| crystal | space group | case | functional | remark | average DOS within approximately ±0.4 eV of the Fermi level [states/eV per atom] | spin polarization around the Fermi energy [%] | net spin magnetisation per cell [μ_B] | maximum site-projected spin moment [μ_B] |
|---|---|---|---|---|---|---|---|---|
| strontium platinum nickel oxide (Sr2PtNiO6) | R-3 | La atom occupying a Sr lattice site (LaSr), sublattice concentration 1/6 | r2SCAN | doubtful: the cell isn't fully relaxed | 0.612 | -43.61 | 10.72 | 1.752 |